[PBE] type-B CoSi2/Si interface with 2/3 ML Al in plane 1 and a doping concentration of 3 × 10²⁰ cm⁻³: ideal work of separation = 2.81 J/m^2, penetration of EF into the bands of the slab = 0.00 eV, log₁₀ ρc,n = -8.83 Ω cm², decimal logarithm of the specific contact resistivity ρc on the p-doped semiconductor = -9.09 Ω cm²
[r²SCAN+rVV10] chalcopyrite CuGaTe2 [I-42d]: average volume per atom = 27 Å^3/atom
[RPBE] LuOsGe [P-62m], (11-21) surface: RPBE ΔE_ads(*N) = -0.71 eV
[r²SCAN (Freysoldt)] AlGaN of 79% aluminum composition grown at 810 °C and Δμ(N) = −1.1 eV with 10^19 silicon atoms per cm³ (remark: the most electrons that any dose of the donor gives): base-10 logarithm of the doping limit per cm³ = 16.72
[r²SCAN] Au on H on 1-plane Si on GaAs(110): n-type barrier height φBn = 0.871 eV
[DFT (r2SCAN)] ScPd2Bi [Fm-3m]: ΔEf = -0.7 eV atom⁻¹
[r²SCAN+rVV10] tetragonal pentamolybdenum trisilicide: computed VBM–CBM gap = 0.0 eV; vs measured: band gap 0 eV (metallic, no gap)
[DFT (r2SCAN)] Ti2VB2C2 [R3m]: mass density = 5.01 g/cm^3, decomposition energy ΔEd (compound minus competing phases) = 45 meV atom⁻¹, E_coh per atom = 6.84 eV atom⁻¹, density of states at the Fermi energy = 0.44 per eV per atom
[DFT (r2SCAN)] LuCuS2 [P3m1], (11-20) surface: γ_surf = 0.8 J/m^2
[DFT-PBE] CaCuSb [P63/mmc]: mass density = 5.26 g/cm^3, decomposition energy ΔEd (compound minus competing phases) = -64 meV atom⁻¹, E_coh per atom = 3.39 eV atom⁻¹, density of states at the Fermi energy = 0.06 per eV per atom
[DFT (r2SCAN)] Y3Ta2Si3 [P63/mcm]: ΔEf = -0.6 eV atom⁻¹
[BEEF-vdW against the same mixture] BaLaCu4 [P6/mmm], compare: mixture: BEEF-vdW energy relative to the mixture of competing phases = -46 meV atom⁻¹
[DFT (r2SCAN)] cubic CsMgPO4·6H2O: ΔEf = -1.5 eV atom⁻¹
[PBE bands corrected to HSE06 with PBE electron-phonon scattering, in energy-diffusion and device equations] 5 µm zinc-blende AlGaN2 layer doped at 1.8×10¹⁶ cm⁻³: electrical breakdown voltage = 1150 V, maximum electric field at breakdown = 3.23 MV/cm
[PBEsol] HfO2: monoclinic HfO2 with 2 O added, in charge state −2, structure 66d3e3: ΔE vs. initial structure = -0.16 eV
[DFT-PBE] LiLaGe(11-20) [P-62m]: γ_surf = 1.0 J/m^2
[optB86b-vdW] Tl3GaS3 [Cmc2_1], spin-unpolarized: mass density = 6.76 g/cm^3
[DFT (r2SCAN)] Hf5N6 [R-3m]: net magnetic moment μ = 0.0 μB/atom
[hybrid DFT (HSE06)] orthorhombic perovskite NaPaO3: computed direct gap Eg^dir = 5.10 eV
[HSE (25% exact exchange in Si, 33% in Ge) defect energies in mass action] Ge:Ga (N_Ga = 10^20.12 cm⁻³, T_growth = 600 °C) (remark: in holes, at the solubility limit): base-10 logarithm of the doping limit per cm³ = 20.46
[the Bethe-Salpeter equation (on r²SCAN's bands, from HSE06's gap)] ZrNI [R-3m], gap: HSE06: energy of the lowest optically active exciton (with Eg from HSE06) = 2.67 eV
[DFT-PBE] Ca2Pd8As [P4/mmm], compare: mixture: volume per atom (PBE) = 17.39 Å^3/atom, PBE formation energy = -0.524 eV atom⁻¹
[r²SCAN+rVV10] Ca2MgH2O2 [I4/mmm]: computed direct gap Eg^dir = 2.31 eV
[DFT (r2SCAN)] CeTaC2 [C2/m]: average volume per atom = 14 Å^3/atom